First-principles data

Calculations on wurtzite GaN:Be (12.5% of cation sites) with compensating N vacancies (4.17% of N sites) (0 GPa, Ga42Be6N46 quasirandom supercell, single configuration) with LDA (remark: not checked against measurements) yield a longitudinal wave velocity along the c axis at constant electric displacement of 8.08 km/s.
With ωB97M-V/SMD//B3LYP-D4 with no outer waters, we obtain for aqueous [Cu(C2H8N2)(OH)] (distorted T-shaped, singlet, ligand bound by 2 amine N; ligand, in any protonation state: ethylenediamine) a q_IAO(Cu) of 0.66 e, an intrinsic atomic orbital charge on the ethylenediamine ligand of 0.17 e, an IAO charge on the hydroxide ligand of -0.83 e and a most positive IAO partial charge among the hydrogen atoms of 0.363 e.
With PBEsol + dilute-defect thermodynamics with r2SCAN vibrations, we obtain for an Al_Sc center in cubic scandium trialuminide in Pm-3m, no. 221 (remark: not checked against measurements) a lg c_d at thermal equilibrium, 400 °C, stoichiometric material, c_d per lattice site of -12.0, a log10 c_eq (per lattice site) at 400 °C, Al-rich by 0.2 at.% of -2.9 and a log10 c_eq (per lattice site) at 400 °C, Sc-rich by 0.2 at.% of -20.4.
Calculations on gaseous Ir(NH2)⁻ (doublet, anion of: amidoiridium) with ωB97X-D3(BJ) yield a d(Ir–N) of 1.959 angstrom.